Calculated properties

crystal; system; method; remark; nuclear quadrupole coupling constant C_Q of ¹⁷O [MHz]; EFG asymmetry parameter η
amorphous InGaZnO4; "O atom (bonded to 1 In, 1 Ga and 1 Zn; 3.62 Å from the defect) at an O vacancy (charge +2; the missing O was bonded to 2 In and 1 Ga; nearest metals In at 2.3 Å, In at 2.5 Å, Ga at 3.0 Å, In at 3.2 Å and Ga at 3.4 Å)"; DFT (r2SCAN); "such values missed their lab check; a learned potential made the glass"; -4.67; 0.68